First-principles data

When the reaction CH2CCHC* → CH2C* + CHC* on Ir(111) precovered with 3.9 N per nm² (1.03 nm² cell) is calculated with rev-vdW-DF2 (remark: this method missed its lab check on clean surfaces' barriers), the E_a from the adsorbed reactant is 1.46 eV, the activation energy of the reverse reaction from the separately adsorbed products is 1.01 eV and the E_TS(covered) − E_TS(clean), both relative to the gas phase is 0.83 eV.
When the reaction RhH(CO)4* → RhH(CO)3* + CO* on Rh(111) precovered with 9.9 H per nm² (1.01 nm² cell) is calculated with rev-vdW-DF2 (remark: this method missed its lab check on clean surfaces' barriers; an adsorbed state may be short-lived; it may split as it lands), the E_a from the adsorbed reactant is 0.00 eV.
When the reaction Ti(N(CH3)2)Cl* → Ti(N(CH3)2)* + Cl* on Si/Ti-terminated C54-TiSi2(131) (axes a < b < c) is calculated with RPBE//rev-vdW-DF2 (remark: the saddle has no imaginary mode on a rigid slab), the E_a from the adsorbed reactant is 1.37 eV.
We ran rev-vdW-DF2 on the reaction Ru(CH2CHCHCH2)(PhEt)* → Ru(cyclo[C(CHCH3)CHCHCHCHCH])(CH2CHCHCH2)* + H* on Ru(0001) precovered with 5.0 O per nm² (1.59 nm² cell, PhEt: ethylbenzene) (remark: this method missed its lab check on clean surfaces' barriers; a pose with a barely broken bond is lower; an adsorbed state may be short-lived) and found that its E_a from the adsorbed reactant is 0.34 eV.
We ran rev-vdW-DF2 on the reaction Ni(CO)* → Ni* + CO* on Ni-terminated δ-Ni2Si(100) (axes b < a < c) precovered with 15.3 Si per nm² (simulation cell of 1.05 nm² in the surface plane) (remark: this method missed its lab check on clean surfaces' barriers; the barrier may be far too high, as the path may not begin at the reactant's lowest pose) and found that its E_a from the adsorbed reactant is 0.88 eV and its E_TS(covered) − E_TS(clean), both relative to the gas phase is 0.43 eV.
We ran r2SCAN+rVV10//rev-vdW-DF2 on the dissociation of adsorbed H2O into adsorbed OH and adsorbed H on the Si-terminated (011) surface of IrSi (b < a < c setting) precovered with 15.3 Si per nm² (simulation cell of 1.57 nm² in the surface plane) (remark: the same calculation in rev-vdW-DF2 missed its lab check on clean surfaces' barriers; the surface itself rearranges; the layer is metastable) and found that its E_a from the adsorbed reactant is 0.10 eV and its activation energy of the reverse reaction from the separately adsorbed products is 2.09 eV.
When SiHCl3(ads) → SiCl3(ads) + H(ads) on tetragonal MoSi2(112) (Si termination, Si precoverage 16.9 nm⁻²) (simulation cell of 1.24 nm² in the surface plane) is calculated with rev-vdW-DF2 (remark: this method missed its lab check on clean surfaces' barriers; the surface itself rearranges; the layer rearranges into a lower form than its reference; the layer has a lower arrangement that the search missed; counts from the reactant's rearranged layer), the E_a from the adsorbed reactant is 0.36 eV.
We ran optB88-vdW//rev-vdW-DF2 on the reaction Al(dmap)I* → Al(dmap)* + I* on Al/Cu-terminated η2-CuAl(001) (axes b < c < a) (dmap: 1-dimethylamino-2-propoxide) (remark: the same calculation in rev-vdW-DF2 missed its lab check; the saddle has no imaginary mode on a rigid slab) and found that its E_a from the adsorbed reactant is 0.30 eV.
When the reaction H2* → 2 H* on Si-terminated CoSi2(111) precovered with 9.9 Cl per nm² (1.12 nm² cell) is calculated with rev-vdW-DF2 (remark: this method missed its lab check on clean surfaces' barriers; the surface itself rearranges; the layer rearranges into a lower form than its reference; the layer has a lower arrangement that the search missed; the barrier may be too high, as the path starts above the reactants' lowest state; counts from the reactant's rearranged layer; the top may be too high, as its layer is in a higher form than the reactant's; may include a further rebuilding of the surface; DFT didn't follow the whole path), the E_a from the adsorbed reactant is 1.53 eV.
We ran r2SCAN+rVV10//rev-vdW-DF2 on the reaction SiN(C(CH3)(NCH3))(CH3)* → Me-amd* + Si* on Ni/Si-terminated NiSi(010) (axes b < a < c) (Me-amd: N,N'-dimethylacetamidinate) (remark: the same calculation in rev-vdW-DF2 missed its lab check) and found that its E_a from the adsorbed reactant is 0.43 eV.
When the reaction AlI3* → AlI2* + I* on Al/Sc-terminated Al3Sc(111) precovered with 2.5 (MeCp) per nm² (simulation cell of 2.03 nm² in the surface plane) is calculated with r2SCAN+rVV10//rev-vdW-DF2 (remark: the same calculation in rev-vdW-DF2 missed its lab check on clean surfaces' barriers; the surface itself rearranges; it may split as it lands; may include a further rebuilding of the surface), the E_a from the adsorbed reactant is 0.10 eV.
When the decomposition CH3NCH* → CH3N* + CH* on θ-CuAl2(101) with Al/Cu termination is calculated with r2SCAN+rVV10//rev-vdW-DF2 (remark: the same calculation in rev-vdW-DF2 missed its lab check; a lower path, on which other bonds change too, may exist), the E_a from the adsorbed reactant is 1.68 eV.
When the dissociation of SiHI* into SiH* and I* on the Si-terminated HfSi(210) surface (lattice parameters b < c < a) is calculated with optB88-vdW//rev-vdW-DF2 (remark: the same calculation in rev-vdW-DF2 missed its lab check), the E_a from the adsorbed reactant is 0.08 eV.
When the reaction Hf(NH3)CpCl* → Hf(HCl)(NH2)(Cp)* on Hf/N-terminated HfN(100) is calculated with rev-vdW-DF2 (remark: this method missed its lab check; only an estimate, as no saddle converged; a reactant or product has no intact minimum), the E_a from the adsorbed reactant is 1.89 eV.
We ran rev-vdW-DF2 on the surface reaction Al(N(CH3)2)2Cl(ads) → Al(N(CH3)2)2(ads) + Cl(ads) on NiAl(100) with Al termination (remark: this method missed its lab check) and found that its E_a from the adsorbed reactant is 0.76 eV and its transition-state energy referenced to the vapor-phase reactant is -2.82 eV.
When the reaction cyclo[CH(SiH2)CHCHCHCH]* → cyclo[CH(SiH)CHCHCHCH]* + H* on Si-terminated Mo5Si3(110) is calculated with rev-vdW-DF2 (remark: this method missed its lab check), the E_a from the adsorbed reactant is 0.52 eV.